Simulation summary

Formula; Method; Remark; Segregation energy of the defect from the NiSi lattice interior (negative = trapped at the boundary) [eV]
diffusion of the pair of substitutional Mg and a vacancy on Si sites along the (110) twin boundary in MnP-type NiSi; r2SCAN; not checked against measurements; -1.19